{"formula": "La3RuGe", "sg": "Pm", "xc": "r2SCAN", "hydrostatic bulk modulus [GPa]": 54.1}
{"formula": "triclinic Na8P8O24·6H2O", "sg": "P-1, No. 2", "xc": "r2SCAN", "hydrostatic bulk modulus [GPa]": 33.1}